First-principles data

## hexagonal Ca2TeS in P63/mmc, No. 194
r²SCAN with spin–orbit coupling results
r2SCAN+SOC band gap: 1.45 eV

## rhombohedral Ta3Nb4Ni6 in R-3m, No. 166
r2SCAN results
mean Bader atomic volume of tantalum: 15.7 Å³
mean Bader atomic volume of niobium: 14.9 Å³
mean Bader atomic volume of nickel: 13.2 Å³